DFT results

1. Ga2MnSe3Te (space group P1), at 300 K: r2SCAN+rVV10 lattice component of thermal conductivity (κl) 5.4 W/(m K), κL (isotopically pure) 5.5 W/(m K), lattice thermal conductivity including grain-boundary scattering (100 nm grains) 2.9 W/(m K), lattice component of thermal diffusivity 3.6 mm²/s, isochoric heat capacity per unit volume 1.50 MJ/(m³ K), anharmonic phonon linewidth as a percentage of phonon frequency (weighted by heat capacity) 0.93
2. SnSr3Te4 (space group P4/mmm), electron carriers: r2SCAN + SOC (remark: The undoped crystal's own electrons and holes change the coefficient by 10 μV/K or more up to 10¹⁸ per cm³ at 900 K, and the second set's often at heavier doping and lower temperature too. Those values hang on the gap, and on giving electrons and holes the same relaxation time. r2SCAN usually makes a gap too narrow. HSE06 gives these bands a gap of 1.06 eV) maximum PF/τ at 300 K 19 ×10¹⁰ W/(m K² s), maximum PF/τ at 600 K 55 ×10¹⁰ W/(m K² s), maximum PF/τ at 900 K 96 ×10¹⁰ W/(m K² s)
3. RbSm3F10 (space group Fm-3m), at 300 K: r2SCAN lattice component of thermal conductivity (κl) 2.9 W/(m K), κL (isotopically pure) 2.9 W/(m K), lattice thermal conductivity including grain-boundary scattering (100 nm grains) 2.1 W/(m K), lattice component of thermal diffusivity 1.2 mm²/s, isochoric heat capacity per unit volume 2.45 MJ/(m³ K), anharmonic phonon linewidth as a percentage of phonon frequency (weighted by heat capacity) 3.3
4. kalsilite (AlKO4Si) (space group P63), hole-type charge carriers: r2SCAN + SOC Seebeck coefficient (1e+18 cm⁻³ doping, 300 K) 704 μV K⁻¹, Seebeck coefficient (1e+19 cm⁻³ doping, 300 K) 506 μV K⁻¹, Seebeck coefficient (1e+20 cm⁻³ doping, 300 K) 315 μV K⁻¹, Seebeck coefficient (1e+21 cm⁻³ doping, 300 K) 157 μV K⁻¹
5. caesium tetrafluoroborate (CsBF4) (space group Pnma): r2SCAN specific heat capacity at constant volume cV (T = 298 K) 0.497 J g⁻¹ K⁻¹
6. Ag3F7Ge (space group Cm): HSE06 high-frequency dielectric constant 2.64, refractive index 1.62, birefringence 0.095, sub-bandgap reflectance 0.057, optical polarizability 12.9 Å³ per formula unit
7. CuInSrTe3 (space group P21/m): r2SCAN+rVV10 average frequency weighted by the Sr partial VDOS 97 1/cm, average frequency weighted by the Cu partial VDOS 116 1/cm, average frequency weighted by the In partial VDOS 96 1/cm, average frequency weighted by the Te partial VDOS 96 1/cm
8. Al2BaTe4 (space group I422): r2SCAN+rVV10 and r2SCAN largest squared electromechanical coupling factor for thickness-shear vibration 0.1 %, largest effective e31 of a substrate-clamped film 0.09 C m⁻², (e31,f²/ε)_max 0.1 GPa
9. rock-salt magnesium sulphide (space group Fm-3m): r2SCAN temperature coefficient of the band gap at 300 K -0.49 meV/K, zero-point renormalisation (ZPR) of Eg -215 meV, Eg(300 K) − Eg(static lattice) -294 meV, Eg(300 K) − Eg(0 K) -79 meV, average electronic dielectric constant 4.90 [observed: electronic permittivity 5.11 (rock-salt)]
10. ordered ZrTe0.5S1.5 (space group C2/m): r2SCAN+rVV10 (remark: without LO-TO splitting) ω_max(Γ) 327 1/cm
11. AgO4PdRh (space group Imma): r2SCAN mean on-site force constant Φii of Ag 77 N/m, mean on-site force constant Φii of Pd 501 N/m, mean on-site force constant Φii of Rh 488 N/m, mean on-site force constant Φii of O 219 N/m
12. Fe2O5Sr3 (space group Immm): r2SCAN+U and HSE06 centre of the most intense infrared absorption band 318 1/cm, IIR of the strongest band 1715 km/mol, total IR intensity 6296 km/mol, frequency of the highest polar LO mode 651 1/cm